Formula	Space group	Method	ρ$_{calc}$ [g/cc]	Decomposition energy (negative if stable) [meV atom⁻¹]	Cohesive energy [eV/atom]	experimental value
vanadium nitride	I4$_{1}$md, No. 109	r2SCAN	6.36	26	6.06	VN (NaCl type, Fm-3m): cohesive energy 6.34 eV per atom; VN (rock-salt (B1), Fm-3m): density 6.13 g/cm³ (theoretical density from lattice constant)